Simulation summary

YScGe2O7 in C2
functional: r2SCAN
strongest infrared line: 725 cm-1
strongest infrared line's intensity: 1647 km/mol
total infrared intensity: 8867 km/mol
highest polar longitudinal frequency: 945 cm-1

monoclinic Gd2O3 in C2/m
functional: r2SCAN and HSE06
strongest infrared line: 267 cm-1
strongest infrared line's intensity: 880 km/mol
total infrared intensity: 4284 km/mol
highest polar longitudinal frequency: 616 cm-1

Ba2P2S6 in P2_1/c
functional: r2SCAN+rVV10 and r2SCAN
strongest infrared line: 588 cm-1
strongest infrared line's intensity: 654 km/mol
total infrared intensity: 2518 km/mol
highest polar longitudinal frequency: 623 cm-1

Sb4Se3S3 in P21/m
functional: r2SCAN+rVV10 and r2SCAN
strongest infrared line: 94 cm-1
strongest infrared line's intensity: 1945 km/mol
total infrared intensity: 6425 km/mol
highest polar longitudinal frequency: 328 cm-1

LaHfF7 in P2_1
functional: r2SCAN
strongest infrared line: 465 cm-1
strongest infrared line's intensity: 702 km/mol
total infrared intensity: 3303 km/mol
highest polar longitudinal frequency: 632 cm-1

Cd2(SO4)(OH)2 in C2/c
functional: r2SCAN
strongest infrared line: 3653 cm-1
strongest infrared line's intensity: 1113 km/mol
total infrared intensity: 6264 km/mol
highest polar longitudinal frequency: 3674 cm-1

Sr3Fe2TeO9 in P-3m1
functional: r2SCAN+U and HSE06
strongest infrared line: 651 cm-1
strongest infrared line's intensity: 3074 km/mol
total infrared intensity: 13437 km/mol
highest polar longitudinal frequency: 788 cm-1

BaAg2GeSe2S2 in C2
functional: r2SCAN+rVV10 and r2SCAN
strongest infrared line: 385 cm-1
strongest infrared line's intensity: 384 km/mol
total infrared intensity: 1628 km/mol
highest polar longitudinal frequency: 405 cm-1

MnPS3 in P-31m
functional: PBEsol+U
strongest infrared line: 558 cm-1
strongest infrared line's intensity: 940 km/mol
total infrared intensity: 1549 km/mol
highest polar longitudinal frequency: 588 cm-1

AgIn2PSe2 in I-4m2
functional: r2SCAN+rVV10 and r2SCAN
strongest infrared line: 313 cm-1
strongest infrared line's intensity: 498 km/mol
total infrared intensity: 1325 km/mol
highest polar longitudinal frequency: 329 cm-1

hexagonal KLiSO4
functional: r2SCAN
strongest infrared line: 1115 cm-1
strongest infrared line's intensity: 1520 km/mol
total infrared intensity: 3397 km/mol
highest polar longitudinal frequency: 1202 cm-1

GaGeO3 in P-31m
functional: r2SCAN
strongest infrared line: 639 cm-1
strongest infrared line's intensity: 1232 km/mol
total infrared intensity: 3574 km/mol
highest polar longitudinal frequency: 785 cm-1

MnV2O6 in C2/c
functional: r2SCAN+U and HSE06
strongest infrared line: 666 cm-1
strongest infrared line's intensity: 4612 km/mol
total infrared intensity: 9677 km/mol
highest polar longitudinal frequency: 1014 cm-1

MgCdSe2 in P3m1
functional: r2SCAN+rVV10 and r2SCAN
strongest infrared line: 273 cm-1
strongest infrared line's intensity: 371 km/mol
total infrared intensity: 879 km/mol
highest polar longitudinal frequency: 317 cm-1

Pd2P2O7 in C2/c
functional: r2SCAN
strongest infrared line: 1037 cm-1
strongest infrared line's intensity: 1608 km/mol
total infrared intensity: 8403 km/mol
highest polar longitudinal frequency: 1210 cm-1

rhombohedral Cr2S3
functional: PBEsol+U
strongest infrared line: 367 cm-1
strongest infrared line's intensity: 826 km/mol
total infrared intensity: 1524 km/mol
highest polar longitudinal frequency: 391 cm-1

Mn(HSO4)2 in P2_1/c
functional: r2SCAN+U and HSE06
strongest infrared line: 3262 cm-1
strongest infrared line's intensity: 2906 km/mol
total infrared intensity: 10564 km/mol
highest polar longitudinal frequency: 3334 cm-1

bixbyite In2O3 in Ia-3
functional: r2SCAN
strongest infrared line: 358 cm-1
strongest infrared line's intensity: 1304 km/mol
total infrared intensity: 3166 km/mol
highest polar longitudinal frequency: 614 cm-1

MgZn2MnS4 in I-42m
functional: r2SCAN and HSE06
strongest infrared line: 271 cm-1
strongest infrared line's intensity: 996 km/mol
total infrared intensity: 2395 km/mol
highest polar longitudinal frequency: 393 cm-1

SrAg2O2 in I41/amd
functional: r2SCAN
strongest infrared line: 513 cm-1
strongest infrared line's intensity: 771 km/mol
total infrared intensity: 2116 km/mol
highest polar longitudinal frequency: 596 cm-1

C-type Ce2O3
functional: r2SCAN+U and HSE06
strongest infrared line: 285 cm-1
strongest infrared line's intensity: 1695 km/mol
total infrared intensity: 4339 km/mol
highest polar longitudinal frequency: 540 cm-1

Li2BeSiO4 in C2221
functional: r2SCAN
strongest infrared line: 908 cm-1
strongest infrared line's intensity: 619 km/mol
total infrared intensity: 5362 km/mol
highest polar longitudinal frequency: 1079 cm-1

CuAlCr4Se8 in F-43m
functional: r2SCAN and HSE06
strongest infrared line: 338 cm-1
strongest infrared line's intensity: 1351 km/mol
total infrared intensity: 2699 km/mol
highest polar longitudinal frequency: 353 cm-1

tetragonal Nd2MoO6 in I4_1/acd
functional: r2SCAN
strongest infrared line: 762 cm-1
strongest infrared line's intensity: 2110 km/mol
total infrared intensity: 7690 km/mol
highest polar longitudinal frequency: 917 cm-1